Computed values

Calculations on lithium indium oxide (No. 141) with r2SCAN+rVV10 yield a cell volume per atom of 10.7 Å³ per atom. With r2SCAN+rVV10, we obtain for RbK₂Te₃ (No. 63) a cell volume per atom of 42.2 Å³ per atom.